First-principles data

DFT (PBEsol) run on Ba2CdSb2 (100) surface [No. 36], t_film = 4.9 Å finished: γ_surf = 0.6 J m-2
r²SCAN+SOC run on fluorite calcium fluoride, calcium-site rhodium, on 1 of 8 sublattice sites finished: calculated maximum gap around the Fermi energy = 2.349 eV, calculated highest occupied to lowest unoccupied eigenvalue gap = 2.322 eV; vs experiment: undoped CaF2 (Fm-3m): band gap = 12.0 eV (298 K)
DFT-LDA run on LaZr7Si4 [No. 74], distant pair finished: near-Fermi-level density of states (DOS, window half-width ≈ 0.4 eV) = 0.780 states/eV per atom
HSE06 hybrid DFT run on Hf2Ni2GaBi [No. 122] finished: CBM effective mass = 0.39 m₀
r2SCAN meta-GGA run on Rb3KAg2Sb2 [No. 6], potassium-site strontium, on 1 of 4 sublattice sites (remark: doubtful) finished: ΔE_sub = 0.3 eV
GAM run on BeAg2GeSe4 [No. 82], selenium-site phosphorus, on 1 of 16 sublattice sites (remark: doubtful: it includes the strain energy of another functional's geometry) finished: ΔE_sub = 1.5 eV
DFT (PBEsol) run on Pt5AlSi [No. 123], aluminum-site zinc, on 1 of 4 sublattice sites (remark: doubtful) finished: ΔE_sub = 1.7 eV
r²SCAN+D4 run on CdInGaSe2Te2 [No. 5], neutral gallium antisite on the indium site, 35-atom supercell, elemental reference states finished: energy of formation = 0.1 eV
DFT (PBEsol) run on HfZr3O8 [No. 6] finished: energy at which optical absorption first reaches 10 per micrometre = 4.670 eV, reflectivity at 589 nm = 19.54 %, refractive index at a wavelength of 589 nm = 2.584, extinction coefficient κ (λ = 589 nm) = 0.000, refractive index at a wavelength of 193 nm = 3.333, extinction coefficient κ (λ = 193 nm) = 1.364
DFT (PBEsol) run on La2SnO5 [Pbam], (010) surface, 9.7 Å film finished: electron affinity (EA) = 2.1 eV
optB88-vdW run on In7N3P3As [No. 8], indium-site zinc (site 3 of 7), on 1 of 14 sublattice sites (remark: doubtful: it includes the strain energy of another functional's geometry) finished: ΔE_sub = 0.1 eV
WC run on Hf3RhCo2Al3, (10-10)-oriented film, film thickness ~12 Å, plane indexed on the ordered lattice, Nb replacing the outermost Hf atoms finished: near-Fermi-level density of states (DOS, window half-width ≈ 0.2 eV) = 0.836 states/eV per atom